DFT results

## pristine TiN (100) facet, C atom (in C11H10Co2O5; bonded to 2 C and 2 Co) of the adsorbed product of the step CCTBA → CO* + C11H10Co2O5* (CCTBA dissociates at its Co-C bond), adsorption density 0.86 nm⁻²
RPBE ΔSCF on r2SCAN+rVV10 geometries results
remark: its lab check passed, but had no case like this; the product may have lower forms; a charge-transfer final state, so the main line may lie higher
C 1s BE (vs. E<sub>F</sub>, one-point calibration to experiment): 284.33 eV

## CH<sub>3</sub>CH(CH<sub>3</sub>)OH* → CH<sub>3</sub>C(CH<sub>3</sub>)OH* + H* on Ru(0001) with 1.9 chd per nm², 1.59 nm² cell, chd: 1,3-cyclohexadiene
rev-vdW-DF2 results
remark: this method missed its lab check on clean surfaces' barriers; the clean surface's cell may differ in width
transition-state destabilisation relative to the clean surface, both energies referenced to the gas (positive = less stable): 0.20 eV

## gas-phase ligand transfer AlHCl<sub>2</sub> + AlH<sub>3</sub> → AlH<sub>2</sub>Cl + AlH<sub>2</sub>Cl
PBE0-D3(BJ)//ωB97X-D3(BJ) results
remark: not checked against measurements
reaction enthalpy ΔH<sub>r</sub> (298 K): -6.2 kJ/mol

## otherwise H-covered Si(001)-2×1, band of the rock of GeH3 bonded to Ge (2 modes per cell) at the reacting site after the step Ge2H6(g) → Ge2H5* + H* (at the two atoms of one dimer (bare Si and bare Ge)), 2.4 nm² cell
r2SCAN+rVV10 results
remark: the product may have lower forms
mean harmonic wavenumber weighted by IR intensity: 459 cm⁻¹
ω<sub>harm</sub> (D in place of H): 337 cm⁻¹